Calculated properties

Crystal; Case; Method; Remark; Result
a free-standing (011) film of 8 cation layers cut from polar orthorhombic (Pca21) HfO2; polar axis c, with 1 NH3 taken up on each face per 37 Å² cell; r2SCAN on r2SCAN+rVV10 geometries; "not checked against measurements; it may have no barrier to the lower form; sensitive to the arrangement of H; only metastable"; vacuum level on the side the polarization points toward minus that on the opposite side -2.41 eV
the gas-phase dissociative electron attachment e⁻ + SiMe(NCO) → Si(NCO)⁻ + CH3; -; ωB97M-V//ωB97X-D3(BJ); not checked against measurements; thermochemical onset at 0 K 2.03 eV
Ru(0001) with 25% of its top-layer atoms replaced by Co; -; r2SCAN+rVV10; the added element's arrangement is assumed; WF 5.0 eV
Si3N4/GaN (polar faces); mean line of the regular N atoms inside the amorphous Si3N4 in a stack; HSE06 ΔSCF; "one small model of the interface; includes this model's interface dipole"; N 1s chemical shift from the average binding energy in the bulk-like region of the GaN 0.13 eV
a 3-atom Mo cluster on monolayer 1T-PtSe2; lowest form found, unreacted with the surface; r2SCAN+rVV10; "this method missed its lab check; rests on an intact structure that is metastable against reacting with the surface; a lower structure may have been missed; the flat form isn't level"; "island binding energy per atom with respect to well-separated adatoms (> 0 if bound) 1.25 eV; dissociation energy for loss of one atom as an isolated adatom 2.32 eV; excess energy per atom relative to the bulk metal 3.11 eV; binding energy per atom relative to free atoms (positive = bound) 2.88 eV"
gas-phase reaction ScCl3(NH3) → ScCl3 + NH3; -; a collision-limit estimate on CCSD(T)//PBE0-D3(BJ); not checked against measurements; "log10 of the upper-bound first-order rate constant (s⁻¹) in the high-pressure limit at 200 °C -0.8; log10 of the upper-bound first-order rate constant (s⁻¹) in the high-pressure limit at 300 °C 2.3; log10 of the upper-bound first-order rate constant (s⁻¹) in the high-pressure limit at 400 °C 4.5"
gaseous BH(OH2); name: aquahydridoboron; ωB97M-V//ωB97X-D3(BJ); "not checked against measurements; more diffuse functions might bind the anion more"; VDE of the anion (dissociated into weakly bound fragments) 0.04 eV
InGaZnO4 (amorphous); "O atom (bonded to 1 In, 1 Ga and 1 Zn; 2.70 Å from the defect) at an O vacancy holding one H (charge +1; as H on metal; the missing O was bonded to 2 Ga and 1 Zn; nearest metals Zn at 2.2 Å, Ga at 2.2 Å, Ga at 2.4 Å, Zn at 2.8 Å and Ga at 3.2 Å)"; LAK on r2SCAN geometries; "such values missed their lab check; a learned potential made the glass"; ¹⁷O QCC (C_Q) 4.14 MHz
initially bare TiN(100), then modified (N replaced by 3 F: 1.4 per nm²); recoil ejection of F from the surface, kick along the outward normal to the F atom, which has 1 F-Ti bond to the surface and is outermost, 0.71 nm² cell at 0 K; r2SCAN molecular dynamics; not checked against measurements; estimated outward kinetic energy E_k retained by the fluorine atom after ejection by a recoil of 8.847 eV 2.62 eV
a shorted capacitor of polar (Pca21) Hf0.5Zr0.5O2 (001) between N-ended VN(111) electrodes; 8 cation planes thick, ordered alloy, rock-salt VN strained to fit the film, abrupt single-domain model, polarization counted from cubic fluorite, at the interface that the polarization points toward; r2SCAN+rVV10; "not checked against measurements; an electrode reconstructed; the film reconstructed here"; "interfacial Hf–V contact density (Hf in the film, V in the electrode) 11.4 per nm²; shortest Hf(film)–V(electrode) distance 2.96 Å; average Hf–V contact length (Hf in the film, V in the electrode) 3.38 Å"
uncovered (110) face of molybdenum; I atom (bonded to 3 Mo of the surface) of reacted EtI (split into C2H5 (on Mo) and I (on Mo)), surface concentration Γ = 0.89 nm⁻²; PBEsol ΔSCF on r2SCAN+rVV10 geometries; "its lab check passed, but had no case like this; other products may be lower"; I 3d5/2 core-level binding energy relative to E_F (calibrated against one experimental peak) 620.19 eV
wurtzite ZnO with Na on 4.17% of the cation sites and Ga on 4.17% of the cation sites; stress-free, one quasi-random Zn44Na2Ga2O48 cell; LDA; not checked against measurements; "lattice parameter a 3.198 Å; cell parameter c 5.161 Å"
SiF4 adsorbed on Si-terminated NiSi2(111); -; detailed balance with unit sticking on r2SCAN+rVV10//rev-vdW-DF2; the same calculation in rev-vdW-DF2 missed its lab check on binding energies; "log₁₀ of the desorption rate coefficient in s⁻¹ at 200 °C 12.7; log₁₀ of the desorption rate coefficient in s⁻¹ at 300 °C 13.0; log₁₀ of the desorption rate coefficient in s⁻¹ at 400 °C 13.1"
amorphous In-Ga-Zn-O (In:Ga:Zn = 4:2:3); "Zn atom (bonded to 5 O; 3.16 Å from the defect) at an O vacancy (charge +2; the missing O was bonded to 2 In, 1 Ga and 1 Zn; nearest metals Ga at 2.0 Å, In at 2.1 Å, In at 2.5 Å, Zn at 2.6 Å and Zn at 3.2 Å)"; LAK on r2SCAN geometries; "such values missed their lab check; a learned potential made the glass"; nuclear quadrupole coupling constant C_Q of ⁶⁷Zn -14.6 MHz
W at the coincidence interface of Mo(110) with Ti-terminated TiN(111); most stable site, one solute atom per 0.98 nm², matched at 14:13 surface cells, rotated by 0.8°, TiN strained by 0.2% and -2.7%; r²SCAN; an idealized interface, with no sites tried inside the TiN; "minimum W-Mo distance from the solute 2.67 Å; net Bader charge of the W solute -0.15 e; Hirshfeld magnetic moment of the W solute 0.00 μ_B; Voronoi cell volume of the W solute 15.6 Å3"
uncovered (110) face of tungsten; "F atom (in F4Mo; bonded to Mo, and to W of the surface; one of 3 alike) of reacted MoF6 (split into F4Mo (on W) and 2 × F (on W)), surface concentration Γ = 0.88 nm⁻²"; RPBE ΔSCF on r2SCAN+rVV10 geometries; "its lab check passed, but had no case like this; other products may be lower"; F 1s core-level binding energy relative to E_F (calibrated against one experimental peak) 684.51 eV